DFT results

| Formula | System | Theory | Remark | Result |
|---|---|---|---|---|
| clean wurtzite ZnO(10-10) | ordered monolayer of the amine C10H6F17N (R-NH2 → RNH2*, R = 1H,1H,2H,2H-perfluorodecyl), 2.98 molecules per nm², 1 per cell | r2SCAN+rVV10 on rev-vdW-DF2 geometries | not checked against measurements | ΔE_rxn per molecule (vs uncoated surface + gas, negative if favourable) -2.39 eV |
| clean Rh(111) | ordered monolayer of the alkyne C12H5F17 (R-C≡CH → RCC* + ½ H2, R = 1H,1H,2H,2H-perfluorodecyl), 3.22 molecules per nm², 2 per cell | BEEF-vdW on rev-vdW-DF2 geometries | not checked against measurements | ΔE_rxn per molecule (vs uncoated surface + gas, negative if favourable) -2.28 eV; bare-surface work function Φ0 5.36 eV |
| bare anatase TiO2(101) slab | ordered monolayer of the phosphonic acid C11H23O3P (R-PO(OH)2 → RPO3H* + H*, R = undec-10-enyl, H* on a surface anion), 3.45 molecules per nm², 2 per cell | BEEF-vdW on rev-vdW-DF2 geometries | not checked against measurements | ΔE_rxn per molecule (vs uncoated surface + gas, negative if favourable) -2.34 eV |
| uncoated NiAl(110) substrate | ordered monolayer of the carboxylic acid C12H24O3 (R-COOH → RCOO* + ½ H2, R = 11-hydroxyundecyl), 4.33 molecules per nm², 1 per cell | r2SCAN+rVV10 on rev-vdW-DF2 geometries | not checked against measurements | ΔE_rxn per molecule (vs uncoated surface + gas, negative if favourable) -2.45 eV; bare-surface work function Φ0 4.90 eV |
| Ge(111):H (1 H per topmost Ge) | ordered monolayer of the alkyne C6H10 (Ge-H* + R-C≡CH → Ge-CH=CHR*, R = butyl), 3.61 molecules per nm², 1 per cell | BEEF-vdW on rev-vdW-DF2 geometries | not checked against measurements | ΔE_rxn per molecule (vs uncoated surface + gas, negative if favourable) -1.94 eV |
| uncoated TiN(100) substrate | ordered monolayer of the alcohol C18H38O (R-OH → RO* + ½ H2, R = octadecyl), 3.2 molecules per nm², 2 per cell | r2SCAN+rVV10 on rev-vdW-DF2 geometries | not checked against measurements | ΔE_rxn per molecule (vs uncoated surface + gas, negative if favourable) -2.88 eV; bare-surface work function Φ0 2.79 eV |
| clean β-Ga2O3(010) | ordered monolayer of the sulfonic acid C12H26O3S (R-SO3H → RSO3* + H*, R = dodecyl, H* on a surface anion), 1.46 molecules per nm², 1 per cell | BEEF-vdW on rev-vdW-DF2 geometries | not checked against measurements; the uncoated surface has a lower, rebuilt form | ΔE_rxn per molecule (vs uncoated surface + gas, negative if favourable) -3.73 eV |
| bare tetragonal SrTiO3(001), SrO-ended | ordered monolayer of the phosphonic acid C10H6F17O3P (R-PO(OH)2 → RPO3H* + H*, R = 1H,1H,2H,2H-perfluorodecyl, H* on a surface anion), 2.2 molecules per nm², 2 per cell | rev-vdW-DF2 | not checked against measurements; protons moved, so the layer isn't quite the equation's product; includes a rearrangement of the surface | ΔE_rxn per molecule (vs uncoated surface + gas, negative if favourable) -4.01 eV; area-normalized reaction energy with respect to the uncoated substrate and the vapor (negative values favorable) -8.8 eV/nm² |
| clean monoclinic HfO2(001) | ordered monolayer of the carboxylic acid C8H8O2 (R-COOH → RCOO* + H*, R = benzyl, H* on a surface anion), 2.53 molecules per nm², 2 per cell | r2SCAN+rVV10 on rev-vdW-DF2 geometries | not checked against measurements; the surface may rebuild to a lower form; includes a rearrangement of the surface | ΔE_rxn per molecule (vs uncoated surface + gas, negative if favourable) -3.46 eV |
| clean Cu(110) | ordered monolayer of the phosphonic acid C6H7O3P (R-PO(OH)2 → RPO3H* + ½ H2, R = phenyl), 3.72 molecules per nm², 1 per cell | optB88-vdW on rev-vdW-DF2 geometries | not checked against measurements; a thicker slab binds a little more weakly | ΔE_rxn per molecule (vs uncoated surface + gas, negative if favourable) -2.53 eV |
| clean Pt(111) | ordered monolayer of the alkyne C12H5F17 (R-C≡CH → RCC* + ½ H2, R = 1H,1H,2H,2H-perfluorodecyl), 3.75 molecules per nm², 1 per cell | r2SCAN+rVV10 on rev-vdW-DF2 geometries | not checked against measurements | ΔE_rxn per molecule (vs uncoated surface + gas, negative if favourable) -2.21 eV; bare-surface work function Φ0 5.83 eV |
| uncoated TiC(100) substrate | ordered monolayer of the thiol C10H5F17S (R-SH → RS* + ½ H2, R = 1H,1H,2H,2H-perfluorodecyl), 3.57 molecules per nm², 2 per cell | optB88-vdW on rev-vdW-DF2 geometries | not checked against measurements | ΔE_rxn per molecule (vs uncoated surface + gas, negative if favourable) -1.87 eV |
| clean Au(111) | ordered monolayer of the amine C8H19N (R-NH2 → RNH2*, R = octyl), 5.49 molecules per nm², 2 per cell | rev-vdW-DF2 | not checked against measurements; without the herringbone reconstruction; not every molecule is bonded to the surface | ΔE_rxn per molecule (vs uncoated surface + gas, negative if favourable) -1.18 eV; area-normalized reaction energy with respect to the uncoated substrate and the vapor (negative values favorable) -6.5 eV/nm² |
| bare MgO(100) | ordered monolayer of the thiol C6H6S (R-SH → RS* + H*, R = phenyl, H* on a surface anion), 4.55 molecules per nm², 2 per cell | optB88-vdW on rev-vdW-DF2 geometries | not checked against measurements; protons moved, so the layer isn't quite the equation's product | ΔE_rxn per molecule (vs uncoated surface + gas, negative if favourable) -1.05 eV |
| bare GaN(10-10) | ordered monolayer of the carboxylic acid C19H38O2 (R-COOH → RCOO* + H*, R = octadecyl, H* on a surface anion), 2.43 molecules per nm², 2 per cell | BEEF-vdW on rev-vdW-DF2 geometries | not checked against measurements | ΔE_rxn per molecule (vs uncoated surface + gas, negative if favourable) -4.28 eV |
| bare Ta(110) | ordered monolayer of the thiol C11H22S (R-SH → RS* + ½ H2, R = undec-10-enyl), 4.35 molecules per nm², 1 per cell | BEEF-vdW on rev-vdW-DF2 geometries | not checked against measurements | ΔE_rxn per molecule (vs uncoated surface + gas, negative if favourable) -3.23 eV; bare-surface work function Φ0 5.01 eV |
| bare CoSi2(111), ending in a Si-Co-Si trilayer | ordered monolayer of the phosphonic acid C18H39O3P (R-PO(OH)2 → RPO3H* + ½ H2, R = octadecyl), 4.1 molecules per nm², 2 per cell | optB88-vdW on rev-vdW-DF2 geometries | not checked against measurements; a proton has passed between the heads, so the equation gives their average form; includes a rearrangement of the surface | ΔE_rxn per molecule (vs uncoated surface + gas, negative if favourable) -4.01 eV |
| uncovered (110) surface of SnO2 with the rutile structure | ordered monolayer of the phosphonic acid C6H7O3P (R-PO(OH)2 → RPO3H* + H*, R = phenyl, H* on a surface anion), 4.66 molecules per nm², 2 per cell | r2SCAN+rVV10 on rev-vdW-DF2 geometries | not checked against measurements; sensitive to the slab's thickness; not every molecule is bonded to the surface; protons moved, so the layer isn't quite the equation's product | ΔE_rxn per molecule (vs uncoated surface + gas, negative if favourable) -3.09 eV |
| clean Ir(111) | ordered monolayer of the carboxylic acid C13H23F3O2 (R-COOH → RCOO* + ½ H2, R = 12,12,12-trifluorododecyl), 3.14 molecules per nm², 1 per cell | optB88-vdW on rev-vdW-DF2 geometries | not checked against measurements; a thicker slab probably binds a little more strongly | ΔE_rxn per molecule (vs uncoated surface + gas, negative if favourable) -2.17 eV |
| bare Pd(111) | ordered monolayer of the amine C18H39N (R-NH2 → RNH2*, R = octadecyl), 5.09 molecules per nm², 1 per cell | optB88-vdW on rev-vdW-DF2 geometries | not checked against measurements; r2SCAN+rVV10's magnetism here may be an artefact | ΔE_rxn per molecule (vs uncoated surface + gas, negative if favourable) -2.78 eV |
| uncovered (110) surface of GeO2 with the rutile structure | ordered monolayer of the alcohol C10H5F17O (R-OH → RO* + H*, R = 1H,1H,2H,2H-perfluorodecyl, H* on a surface anion), 2.24 molecules per nm², 2 per cell | rev-vdW-DF2 | not checked against measurements; sensitive to the slab's thickness | ΔE_rxn per molecule (vs uncoated surface + gas, negative if favourable) -2.12 eV; area-normalized reaction energy with respect to the uncoated substrate and the vapor (negative values favorable) -4.7 eV/nm² |
| bare RuAl(110) | ordered monolayer of the carboxylic acid C5H10O2 (R-COOH → RCOO* + ½ H2, R = butyl), 5.32 molecules per nm², 2 per cell | optB88-vdW on rev-vdW-DF2 geometries | not checked against measurements; r2SCAN+rVV10's magnetism here may be an artefact | ΔE_rxn per molecule (vs uncoated surface + gas, negative if favourable) -1.84 eV |
| bare AlN(10-10) | ordered monolayer of the carboxylic acid C12H25NO2 (R-COOH → RCOO* + H*, R = 11-aminoundecyl, H* on a surface anion), 4.32 molecules per nm², 2 per cell | BEEF-vdW on rev-vdW-DF2 geometries | not checked against measurements | ΔE_rxn per molecule (vs uncoated surface + gas, negative if favourable) -4.52 eV |
| clean Al(111) | ordered monolayer of the thiol C11H24S (R-SH → RS* + ½ H2, R = undecyl), 4.15 molecules per nm², 2 per cell | optB88-vdW on rev-vdW-DF2 geometries | not checked against measurements; a thicker slab binds a little more weakly | ΔE_rxn per molecule (vs uncoated surface + gas, negative if favourable) -2.46 eV |